Q: What does r2SCAN+D3(BJ) give for Ca2H2ClBr (P4mm) (-1% biaxial strain in the (001) plane)?
A: The mean atomic volume is 17.6 Å3/atom.

Q: What does GGA-PBEsol give for In2AlGaO6 (Cm, #8)?
A: The mean atomic volume is 12.1 Å3/atom.

Task: estimate the GGA-PBEsol result for ZrW2N3 (P-3m1).
Answer: mean atomic volume 10.5 Å3/atom

Q: What does PBE+D3 give for Mg3Bi2S2Cl8 (C2/m, #12)?
A: The mean atomic volume is 25.2 Å3/atom.